ordered In0.75Ga0.25As0.625Sb0.375 (Cm), Sn(Sb) (site 2 of 3), 1 in every 6 substituted
functional: r2SCAN
substitution energy: 0.91 eV

zinc-blende gallium(III) phosphide, B(Ga), 1 in every 27 substituted
functional: HSE06
substitution energy: 1.44 eV

Zr2PdAu3 (P4mm), Cd substituting for Pd, 1 in 4
functional: r²SCAN-L
remark: doubtful: it includes the strain energy of another functional's geometry
substitution energy: 1.62 eV

GaAl4NAs4 (Cm), Si(As) (site 1 of 4), 1 in every 20 substituted
functional: PET-MAD-S 1.6 (machine-learned potential)
substitution energy: 1.91 eV

palladium ditelluride (Pnma), Se(Te) (site 2 of 2), 1 in every 16 substituted
functional: HSE06
remark: doubtful: it includes the strain energy of another functional's geometry
substitution energy: 0.30 eV

chalcopyrite CuBS2, Se(Cu), 1 in every 8 substituted
functional: r²SCAN+rVV10
substitution energy: 4.04 eV

ordered Mg1.5Zn0.5ScAu (P-4m2), Hg(Zn), 1 in every 4 substituted
functional: SevenNet-0 (machine-learned potential)
substitution energy: -0.04 eV

NbPt2 (Immm), Pb substituting for Nb, 1 in 9
functional: PBEsol
substitution energy: 3.15 eV

Sr2HgO2Br2 (C2/m), In(Hg), 1 in every 4 substituted
functional: r²SCAN+D3(BJ)-ATM
substitution energy: 0.19 eV

CaPt2GaSi (Cmme), Fe(Pt) (5-fold site), 1 in every 12 substituted
functional: r2SCAN
substitution energy: 2.65 eV

strontium tungsten oxide (C2/c), Si(W), 1 in every 4 substituted
functional: HSE06
substitution energy: 3.61 eV

zinc-blende indium(III) arsenide (F-43m), Ca(In), 1 in every 16 substituted
functional: HSE06
remark: doubtful: it includes the strain energy of another functional's geometry
substitution energy: 0.17 eV

titanium monosilicide (Cmmm), Nb(Ti), 1 in every 16 substituted
functional: SevenNet-l3i5 (machine-learned potential)
substitution energy: 0.55 eV

tritin tetraoxide (P21/c), Br(O) (site 1 of 2), 1 in every 16 substituted
functional: r²SCAN+D3(BJ)
substitution energy: 4.32 eV

MgYCu4 (F-43m), Au(Cu), 1 in every 16 substituted
functional: r²SCAN+rVV10
substitution energy: -0.72 eV

Sc4Rh2PtGa (R-3m), Sn substituting for Ga, 1 in 4
functional: HSE06
substitution energy: 0.36 eV

Zr2TaRh (P4/mmm), W(Ta), 1 in every 8 substituted
functional: BEEF-vdW
remark: doubtful: it includes the strain energy of another functional's geometry
substitution energy: 0.08 eV

Fr2KAlCl6 (Fm-3m), Sr(K), 1 in every 4 substituted
functional: r2SCAN
remark: doubtful
substitution energy: 1.19 eV

MgLa2Zn4In3 (C222), Ge(In) (4-fold site), 1 in every 9 substituted
functional: LDA
remark: doubtful: it includes the strain energy of another functional's geometry
substitution energy: 0.02 eV

Ca2Pt3CuAs4 (C222), Si(As) (site 2 of 3), 1 in every 12 substituted
functional: PET-OMAD-S (machine-learned potential)
substitution energy: -0.61 eV

FeIr3 (P4/mmm), Sb(Ir) (site 2 of 2), 1 in every 24 substituted
functional: HSE06
remark: doubtful: it includes the strain energy of another functional's geometry
substitution energy: -0.35 eV

Sr2Au3Ga (Pmm2), Al(Ga), 1 in every 4 substituted
functional: r2SCAN
substitution energy: 0.13 eV

dizinc titanate (P4322), Sc(Ti), 1 in every 4 substituted
functional: HSE06
remark: doubtful: it includes the strain energy of another functional's geometry
substitution energy: 2.22 eV

6R-TaS2 (R3m), Sn substituting for Ta (site 2 of 2), 1 in 8
functional: HSE06
remark: doubtful: it includes the strain energy of another functional's geometry
substitution energy: 4.38 eV